{"formula": "rhombohedral Zr2MgLuSrN5", "sg": "R3m", "xc": "r2SCAN meta-GGA", "net spin moment [Bohr magnetons per atom]": 0.00}
{"formula": "orthorhombic Ba2Ir2S5 (barium iridium sulfide)", "sg": "Pca21", "xc": "r2SCAN meta-GGA", "net spin moment [Bohr magnetons per atom]": 0.00}
{"formula": "trigonal Li2TcCl6 (lithium technetium chloride)", "sg": "P-31m", "xc": "r2SCAN meta-GGA", "net spin moment [Bohr magnetons per atom]": 0.00}
{"formula": "tetragonal intermetallic ScCo2Sn", "sg": "I4/mmm", "measured": "ScCo2Sn (Fm-3m): saturation moment per atom = 0.255 μB (at 4.2 or 5 K)", "xc": "r2SCAN meta-GGA", "remark": "the magnetic order is undecided", "net spin moment [Bohr magnetons per atom]": 0.00}
{"formula": "La3Ag3Al2", "sg": "Pm", "xc": "r2SCAN meta-GGA", "remark": "the magnetic order is undecided", "net spin moment [Bohr magnetons per atom]": 0.04}
{"formula": "monoclinic BiNi2TiO6 (bismuth nickel titanium oxide)", "sg": "C2/m", "xc": "r2SCAN+U+rVV10", "net spin moment [Bohr magnetons per atom]": 0.06}
{"formula": "Ti2V2C7S8", "sg": "P3", "xc": "r2SCAN meta-GGA", "remark": "the magnetic order is undecided", "net spin moment [Bohr magnetons per atom]": 0.11}
{"formula": "tetragonal Lu2Zn2O5 (lutetium zinc oxide)", "sg": "I-42d", "xc": "r2SCAN meta-GGA", "net spin moment [Bohr magnetons per atom]": 0.00}
{"formula": "FeTa2Te6", "sg": "C2/m", "xc": "r2SCAN+rVV10", "net spin moment [Bohr magnetons per atom]": 0.27}
{"formula": "λ-MnO2", "xc": "r2SCAN+U", "net spin moment [Bohr magnetons per atom]": 1.00}
{"formula": "Cu3GeO4", "sg": "C2/m", "xc": "r2SCAN meta-GGA", "remark": "the magnetic order is undecided", "net spin moment [Bohr magnetons per atom]": 0.12}
{"formula": "orthorhombic Pt3S2 (platinum sulfide)", "sg": "Pmmm", "xc": "r2SCAN+rVV10", "net spin moment [Bohr magnetons per atom]": 0.00}
{"formula": "hexagonal Mn6Ta3Ti3Ge2Si4", "sg": "P-62m", "xc": "r2SCAN meta-GGA", "remark": "the magnetic order is undecided", "net spin moment [Bohr magnetons per atom]": 0.00}
{"formula": "Nb2O5", "sg": "C2/c", "xc": "r2SCAN+rVV10", "net spin moment [Bohr magnetons per atom]": 0.00}
{"formula": "monoclinic RbLiFe2O4 (rubidium lithium iron oxide)", "sg": "P21/c", "xc": "r2SCAN+U", "net spin moment [Bohr magnetons per atom]": 0.00}
{"formula": "orthorhombic Ir3Pt2P2 (iridium platinum phosphide)", "sg": "Pmmm", "xc": "r2SCAN+rVV10", "net spin moment [Bohr magnetons per atom]": 0.00}
{"formula": "triclinic Au2RuTe3 (gold ruthenium telluride)", "sg": "P1", "xc": "r2SCAN+rVV10", "net spin moment [Bohr magnetons per atom]": 0.00}
{"formula": "orthorhombic ThSeS", "sg": "Pnma", "xc": "r2SCAN meta-GGA", "net spin moment [Bohr magnetons per atom]": 0.00}
{"formula": "orthorhombic Sr5P2O2", "sg": "Pbam", "xc": "r2SCAN+rVV10", "net spin moment [Bohr magnetons per atom]": 0.00}
{"formula": "AgZnBSe3", "sg": "Pna21", "xc": "r2SCAN+rVV10", "net spin moment [Bohr magnetons per atom]": 0.00}
{"formula": "monoclinic CoZrRuO6 (cobalt zirconium ruthenium oxide)", "sg": "P21", "xc": "r2SCAN+U", "remark": "the magnetic order is undecided", "net spin moment [Bohr magnetons per atom]": 0.00}
{"formula": "monoclinic MgAl2ZrN4 (magnesium aluminum zirconium nitride)", "sg": "Pc", "xc": "r2SCAN meta-GGA", "net spin moment [Bohr magnetons per atom]": 0.00}
{"formula": "triclinic La2BiNiO6 (lanthanum bismuth nickel oxide)", "sg": "P-1", "xc": "r2SCAN+U+rVV10", "net spin moment [Bohr magnetons per atom]": 0.00}
{"formula": "monoclinic AgScIr2O6 (silver scandium iridium oxide)", "sg": "C2/m", "xc": "r2SCAN meta-GGA", "remark": "the magnetic order is undecided", "net spin moment [Bohr magnetons per atom]": 0.20}